DFT results

| Compound | Space group | Functional | Result |
|---|---|---|---|
| Sc2Mo | C2/m | r2SCAN meta-GGA | Mo–Mo nearest-neighbor distance 2.50 Å; shortest Sc–Mo bond length 2.91 Å |
| triclinic C12H12BrPS | P-1, #2 | r²SCAN+rVV10 | shortest C–H bond length 1.08 Å; C–C nearest-neighbor distance 1.35 Å; shortest C–P bond length 1.78 Å; shortest C–Br bond length 1.87 Å; shortest P–S bond length 1.96 Å |
| hexagonal Gd5 Rh3 | P63/mcm, #193 | r2SCAN meta-GGA | shortest Gd–Rh bond length 2.86 Å |
| orthorhombic Mg3 Mn4 O7 | Immm, #71 | r²SCAN+U | shortest Mg–O bond length 2.11 Å; shortest Mn–O bond length 2.17 Å |
| hexagonal Al1 Cs6 K3 Sb4 | P63/mmc, #194 | r²SCAN+rVV10 | shortest Al–Sb bond length 2.65 Å; shortest K–Sb bond length 3.57 Å; shortest Cs–K bond length 3.76 Å |
| Cs2AgYbBr6 | Fm-3m | r²SCAN+rVV10 | shortest Yb–Br bond length 2.75 Å; shortest Ag–Br bond length 2.79 Å; shortest Cs–Br bond length 3.91 Å |
| orthorhombic Am3 La1 N4 | Cmmm, #65 | r2SCAN meta-GGA | shortest Am–N bond length 2.45 Å; shortest La–N bond length 2.61 Å |
| trigonal Ga1 Ge2 La1 | P-3m1, #164 | r2SCAN meta-GGA | Ge–Ge nearest-neighbor distance 2.55 Å; shortest Ga–Ge bond length 2.56 Å; shortest La–Ge bond length 3.18 Å |
| monoclinic Ag3 F6 Ir1 | P21/c, #14 | r2SCAN meta-GGA | shortest Ir–F bond length 2.02 Å; shortest Ag–F bond length 2.40 Å |
| monoclinic Ir5 Nb6 Ru1 | C2/m, #12 | r2SCAN meta-GGA | shortest Nb–Ir bond length 2.78 Å; shortest Nb–Ru bond length 2.78 Å |
| orthorhombic Ag7 Yb2 | Cmcm, #63 | r2SCAN meta-GGA | Ag–Ag nearest-neighbor distance 2.72 Å; shortest Yb–Ag bond length 3.17 Å |
| hexagonal C6 Yb1 | P63/mmc, #194 | r2SCAN meta-GGA | C–C nearest-neighbor distance 1.44 Å; shortest Yb–C bond length 2.63 Å |
| tetragonal Hf2 Mo1 Pd1 | P4/mmm, #123 | r2SCAN meta-GGA | shortest Hf–Mo bond length 2.83 Å; shortest Hf–Pd bond length 2.90 Å |
| monoclinic Ga1 Sc8 Te3 | Pm, #6 | r2SCAN meta-GGA | shortest Sc–Ga bond length 2.76 Å; shortest Sc–Te bond length 2.85 Å |
| monoclinic Mo1 Ta2 Ti2 | C2/m, #12 | r2SCAN meta-GGA | shortest Ti–Mo bond length 2.70 Å; shortest Ta–Mo bond length 2.72 Å |
| rhombohedral Bi6 Mn1 Te10 | R-3m, #166 | r²SCAN+rVV10 | shortest Mn–Te bond length 2.95 Å; shortest Bi–Te bond length 3.04 Å |
| HfCu4Sn | F-43m | r2SCAN meta-GGA | Cu–Cu nearest-neighbor distance 2.48 Å; shortest Cu–Sn bond length 2.92 Å; shortest Hf–Cu bond length 2.92 Å |
| YSc2PdO | P4/mmm | r2SCAN meta-GGA | shortest Sc–O bond length 2.16 Å; shortest Y–O bond length 2.38 Å; shortest Y–Pd bond length 3.05 Å |
| monoclinic Au1 La8 Sn2 | C2/m, #12 | r2SCAN meta-GGA | shortest La–Au bond length 3.12 Å; shortest La–Sn bond length 3.31 Å |
| PbSnSe2 | P4/mmm | r²SCAN+rVV10 | shortest Pb–Se bond length 3.03 Å; shortest Sn–Se bond length 3.03 Å |
| hexagonal Ca2 Ir1 Mg3 | P63/mmc, #194 | r2SCAN meta-GGA | shortest Mg–Ir bond length 2.80 Å; Mg–Mg nearest-neighbor distance 2.80 Å; shortest Ca–Mg bond length 3.30 Å |
| orthorhombic F6 Hg1 Na2 | Pnnm, #58 | r2SCAN meta-GGA | shortest Hg–F bond length 2.08 Å; shortest Na–F bond length 2.25 Å |
| monoclinic Pa1 Rb2 Se4 Sn1 | P2/m, #10 | r²SCAN+rVV10 | shortest Pa–Se bond length 2.83 Å; shortest Sn–Se bond length 3.01 Å; shortest Rb–Se bond length 3.37 Å |
| cubic Ba2 In1 Ir1 O6 | Fm-3m, #225 | r2SCAN meta-GGA | shortest Ir–O bond length 1.97 Å; shortest In–O bond length 2.14 Å; shortest Ba–O bond length 2.91 Å |